Computed values

Crystal & System & Method & Remark & ¹⁷O quadrupole coupling constant (C_Q) [MHz] & Electric-field-gradient (EFG) asymmetry η \\
\hline
a-InGaZnO$_{4}$ & O atom (bonded to 1 In and 3 Ga; 2.81 Å from the defect) at an O vacancy holding one H (charge +1; as H on metal; the missing O was bonded to 1 In, 1 Ga and 1 Zn; nearest metals Ga at 2.0 Å, In at 2.3 Å, Zn at 2.5 Å, Ga at 2.8 Å and Ga at 3.2 Å) & r2SCAN & such values missed their lab check; a learned potential made the glass & 2.89 & 0.49 \\